Fe4Co3Pd (I41/amd), (110) surface, 10.2 Å film
functional: PET-OMat-S (machine-learned potential)
surface energy γ: 2.0 J/m^2

scandium manganese aluminum silicide (Sc$_3$MnAl$_3$Si$_2$) (P$\bar{6}$2m), (10$\bar{1}$0) slab, t$_{film}$ = 17.1 Å
functional: r2SCAN
remark: not the ground state
surface energy γ: 1.5 J/m^2

VCr$_2$Mn intermetallic (F$\bar{4}$3m), (110) slab, t$_{film}$ = 10.0 Å
functional: WC
remark: doubtful: it includes the strain energy of another functional's geometry
surface energy γ: 3.8 J/m^2

YNiIn$_2$ intermetallic (Cmcm), (001) slab, t$_{film}$ = 7.3 Å
functional: r2SCAN
surface energy γ: 1.4 J/m^2

Zr$_3$NiCu$_2$Al$_3$ intermetallic (P$\bar{6}$2m), (10$\bar{1}$0) slab, t$_{film}$ = 16.9 Å
functional: BEEF-vdW
remark: doubtful: it includes the strain energy of another functional's geometry
surface energy γ: 2.0 J/m^2

ScPd4Au3 (I4/mmm), (100) surface, 10.2 Å film
functional: r2SCAN
surface energy γ: 1.5 J/m^2

rubidium copper chloride (RbCuCl$_3$) (I4/mcm), (100) slab, t$_{film}$ = 10.5 Å
functional: BEEF-vdW
remark: doubtful: it includes the strain energy of another functional's geometry
surface energy γ: 0.2 J/m^2

cadmium fluoride (CdF$_2$) (P4$_2$/mnm), (110) slab, t$_{film}$ = 7.2 Å
functional: WC
remark: doubtful: it includes the strain energy of another functional's geometry
surface energy γ: 0.4 J/m^2

Cu$_2$CdSiS$_3$Se(010) slab (Cm), t$_{film}$ = 3.9 Å
functional: r2SCAN
surface energy γ: 0.5 J/m^2

rubidium lithium aluminum fluoride (Rb$_2$LiAlF$_6$) (P$\bar{3}$m1), (11$\bar{2}$0) slab, t$_{film}$ = 8.8 Å
functional: SevenNet-l3i5 (machine-learned potential)
surface energy γ: 0.3 J/m^2

Ir$_2$CoAl$_4$ intermetallic (R$\bar{3}$m), (0001) slab, t$_{film}$ = 19.9 Å
functional: r2SCAN+rVV10
surface energy γ: 1.8 J/m^2

calcium iridium phosphide (CaIrP) (P2$_1$3), (001) slab, t$_{film}$ = 6.1 Å
functional: PET-MAD-S 1.6 (machine-learned potential)
surface energy γ: 1.4 J/m^2

CoPt$_2$Ni intermetallic (R$\bar{3}$m), (11$\bar{2}$0) slab, t$_{film}$ = 4.0 Å
functional: r2SCAN
surface energy γ: 2.2 J/m^2

InGaSb2 (Pmn21), (100) surface, 11.1 Å film
functional: PET-MAD-S 1.6 (machine-learned potential)
surface energy γ: 0.5 J/m^2

Au$_3$Sn$_2$Bi$_2$ intermetallic (C2/m), (110) slab, t$_{film}$ = 8.1 Å
functional: PET-MAD-S 1.6 (machine-learned potential)
surface energy γ: 0.5 J/m^2

SrPdNiZn intermetallic (R3m), (11$\bar{2}$0) slab, t$_{film}$ = 6.4 Å
functional: PBEsol
surface energy γ: 1.2 J/m^2